Computed values

Crystal, Symmetry, Method, Result
SnTa2MoSe3S3, P63, r2SCAN meta-GGA, mass density 6.78 g/cc; energy relative to the most stable decomposition products 15 meV/atom; cohesive energy per atom 5.04 eV/atom
NaLiYScSeS3, R3m, r2SCAN meta-GGA, mass density 3.35 g/cc; energy relative to the most stable decomposition products 27 meV/atom; cohesive energy per atom 4.79 eV/atom
Ca2HfN2, R-3m, r2SCAN+rVV10, mass density 5.65 g/cc; cohesive energy per atom 5.57 eV/atom; Fermi-level density of states 0.314 per eV per atom
Pb2Bi, P-3m1, optB86b-vdW, mass density 11.14 g/cc; energy relative to the most stable decomposition products 45 meV/atom; Fermi-level density of states 0.56 per eV per atom
La2YWO3N3, P21, r2SCAN meta-GGA, mass density 7.47 g/cc; energy relative to the most stable decomposition products 70 meV/atom; cohesive energy per atom 6.71 eV/atom
potassium-intercalated graphite (KC8), -, r2SCAN meta-GGA, mass density 1.99 g/cc; energy relative to the most stable decomposition products -19 meV/atom; cohesive energy per atom 6.91 eV/atom; Fermi-level density of states 0.21 per eV per atom
LaSiSb, Cmcm, r2SCAN meta-GGA, mass density 5.95 g/cc; energy relative to the most stable decomposition products 194 meV/atom; cohesive energy per atom 4.54 eV/atom; Fermi-level density of states 0.31 per eV per atom
TiAl7, P4/nmm, r2SCAN meta-GGA, mass density 3.11 g/cc; energy relative to the most stable decomposition products 25 meV/atom; cohesive energy per atom 3.92 eV/atom; Fermi-level density of states 0.41 per eV per atom